Calculated properties

* cubic Y2O3, (N(O)–H(i)) defect complex, charge -1, spin 1/2, about C1 symmetry, nucleus: Y with 6 O at 2.24 to 2.39 Å, 3.75 Å from the atom with the most spin: PBEsol on HSE06 geometries (remark: hardly checked against measurements for such a metal; this charge is never the stable one; the orbital term is left out, and may be large; the isotropic part lacks core polarization) A_iso(⁸⁹Y) -28.3 MHz, anisotropic ⁸⁹Y hyperfine parameter b (A∥ = a + 2b) -2.63 MHz